a-SiO2 slab with 4.1 surface OH per nm², reaction [C2H3O2]* + HfCl4 → Cl* + [C2H3O2]HfCl3 at a full inhibitor layer of acetic acid (bound by AcOH + OH* → C2H3O2* + H2O; 3.4 per nm²), lateral cell area: 1.45 nm² by rev-vdW-DF2//r²SCAN+rVV10 (remark: not checked against measurements; one patch of a glass that a learned potential made; the separated products may be too high; the slab has a lower form) => reaction energy to the fully separated products, referenced to the separated reactants 0.09 eV
bare W(110) slab, reaction Ru(C6H6)(chd) → C12H13Ru* + H* (by C-H scission; Ru(C6H6)(chd) = (benzene)(1,3-cyclohexadiene)ruthenium), lateral cell area: 1.13 nm² by r²SCAN+rVV10 (remark: not checked against measurements) => reaction energy to the adsorbed products relative to the separated reactants (annealed surface) -5.88 eV
bare Mo(110) slab, reaction [CH3S]* + MoO2Cl2 → Cl* + [CH3S]MoO2Cl at a full inhibitor layer of methanethiol (bound by MeSH → CH3S* + ½ H2; 7.8 per nm²), less one molecule per cell,, lateral cell area: 1.54 nm² by optB88-vdW//r²SCAN+rVV10 (remark: not checked against measurements) => reaction energy to the fully separated products, referenced to the separated reactants 0.54 eV
SiClF2* dissociation to SiF2* + Cl* on Ni-terminated δ-Ni2Si(100) (cell axes ordered b < a < c) by r²SCAN+rVV10//rev-vdW-DF2 (remark: not checked against measurements) => energy of reaction with all species adsorbed separately 0.05 eV
bare Co(0001) slab, reaction [C2H3O2]* + MoO2Cl2 → Cl* + [C2H3O2]MoO2Cl* at a full inhibitor layer of acetic acid (bound by AcOH → C2H3O2* + ½ H2; 6.8 per nm²), less one molecule per cell,, lateral cell area: 1.47 nm² by r²SCAN+rVV10 (remark: not checked against measurements) => energy of the adsorbed products relative to the separated reactants -1.34 eV
the reaction CHNH* → HCN* + H* on Al/Ir-terminated IrAl(110) by r²SCAN+rVV10//rev-vdW-DF2 (remark: not checked against measurements) => energy of reaction with all species adsorbed separately 0.19 eV
Si(111), with one H on each top Si atom, etch step (*Si)SiH3 + H(g) → *Si• + SiH4(g) (H• breaking the last Si-Si back bond), 1.15 nm² cell by RPBE//r²SCAN+rVV10 (remark: not checked against measurements) => E_rxn (non-interacting products minus non-interacting reactants) -1.27 eV, relative energy of the adsorbed product state (separated reactants = 0) -1.20 eV, energy required to desorb the volatile reaction product -0.07 eV
the reaction CHNH2* → CHNH* + H* on Si-terminated NbSi2(10-12) by optB88-vdW//rev-vdW-DF2 (remark: not checked against measurements; the surface itself rearranges) => energy of reaction with all species adsorbed separately -0.33 eV
reaction Al(C2H5)(dmap)* → Al(C2H5)* + dmap* on Al-terminated θ-CuAl2(001), dmap: 1-dimethylamino-2-propoxide by rev-vdW-DF2 (remark: this method puts whole depositions too far uphill) => energy of reaction with all species adsorbed separately 0.21 eV
dissociation step H2(a) → 2 H(a) on Ir(111) bearing an adlayer of 2.5 EtCp per square nanometre, simulation cell of 1.61 nm² in the surface plane by rev-vdW-DF2 (remark: not checked against measurements; it may split as it lands) => energy of reaction with all species adsorbed separately -0.78 eV
adsorbate-free α-Al2O3(0001), etch step *OH + *OH → *O + H2O(g) (H2O forming from OH and a neighbouring OH; once the site has reacted with 2 HBr), periodic slab with a lateral area of 1.37 nm² by HSE06-D3(BJ)//r²SCAN+rVV10 (remark: not checked against measurements; the initial surface may have a lower form) => rxn energy (to sep. products) 2.82 eV
reaction MoCl* → Mo* + Cl* on Mo/Si-terminated tetragonal MoSi2(110) by RPBE//rev-vdW-DF2 (remark: this method puts whole depositions too far uphill) => energy of reaction with all species adsorbed separately 0.89 eV